First-principles data

At the r²SCAN level, La2Co4Ge3Sb [Amm2] shows an enthalpy of formation of -0.52 eV atom⁻¹.
According to HSE, TlPaS3 [Pnma] has a calculated smallest direct band-gap energy Eg,dir of 2.15 eV.
According to r²SCAN, HfGeTe [P4/nmm] has a mass per unit volume of 8.90 g/cm^3, a decomposition energy ΔEd (compound minus competing phases) of -26 meV/atom and a density of states at the Fermi level of 0.21 per eV per atom. When it is measured, the density is 9.88 g/cm³ (tetragonal, X-ray density).
According to r2SCAN+rVV10, zirconium dichloride [Pnma] has a mass per unit volume of 4.00 g/cm^3, a decomposition energy ΔEd (compound minus competing phases) of 47 meV/atom and a cohesive energy of 4.86 eV atom⁻¹.
At the r2SCAN+rVV10 level, KMo2Br7 [Pmmn] shows a mass per unit volume of 4.52 g/cm^3, a decomposition energy ΔEd (compound minus competing phases) of 95 meV/atom and a cohesive energy of 3.26 eV atom⁻¹.
According to r2SCAN+rVV10, iron tellurate [P2_1] has an enthalpy of formation of -1.46 eV atom⁻¹.
According to r²SCAN, NaPd3O6 [C2/m] has a total magnetic moment per atom of 0.00 μ_B/atom.
At the r²SCAN level, UIr2Be2 [I4/mmm] shows a maximum magnetic moment on an individual atom of 2.06 μB, a magnetisation μ0M of 0.36 T, an absolute DOS spin polarization at EF of 72 % and an energy by which FM order is favored over the best competing order of 48.4 meV per magnetic atom.
At the r2SCAN linear response level, Ni2InRuO6 [R3] (transition: Curie) shows a θCW (linear response) of -471 K.
At the r²SCAN level, Ca3MnSnTe2 [P4/nmm] shows a mean atomic volume of 29.4 Å³/atom.
At the r²SCAN level, Y6CoBi2 [P2_1/c] shows a mass per unit volume of 6.38 g/cm^3, a cohesive energy of 4.25 eV atom⁻¹ and a density of states at the Fermi level of 0.53 per eV per atom.
According to r²SCAN, NiGa3 [Cmmm] has a total magnetic moment per atom of 0.00 μ_B/atom.